Simulation summary

Calculations on a 2D sheet of ordered Al0.375Ga0.625Te0.5Se0.25S0.25 with HSE06+D3(BJ) (remark: doubtful: it includes the strain energy of another functional's geometry) yield a mixing enthalpy ΔH_mix with respect to Ga4Te2SeS and Al4Te2SeS in the same 2D structure of -8.641 meV/atom.